Calculated properties

r²SCAN+rVV10 run on Nb3SeS3(001) surface (space group P21/m, monoclinic) finished: surface energy = 0.94 J/m²
derived from r²SCAN, and from the RPA on the lowest face (on RPBE's orbitals, with r²SCAN's relaxation) run on MgAuGa (space group F-43m, cubic) finished: ratio of shear modulus times atomic spacing to surface energy by the RPA = 6.3
r²SCAN+rVV10 run on AgMg3GaTe5 (space group P21, monoclinic) finished: magnetic moment = 0.00 μB per atom
B3LYP run on TlNi15AlSi7O32 (space group Cm, monoclinic) (remark: the magnetic order is undecided) finished: largest atomic moment = 1.69 μB, magnetisation = 0.04 T, lead of parallel spins over the best other order = -2 meV per magnetic atom
r²SCAN+rVV10 run on Ba4W3O12 (space group R-3m, rhombohedral) finished: volume = 13.8 Å³ per atom
DFT (r2SCAN) run on Sc6Ni5 (space group Immm), (001) surface, no spin finished: surface energy = 1.28 J/m²
r²SCAN+D4 run on Te3SO12 (space group P-1, triclinic) finished: bulk modulus = 53 GPa
DFT (r2SCAN) run on Lu2Si2O7(110) surface (space group Fd-3m, cubic) finished: surface energy = 1.26 J/m²